## Bi4Te2Se (space group R-3m)
PBE+D3(BJ) results
remark: without LO-TO splitting
top zone-centre optical mode: 140 1/cm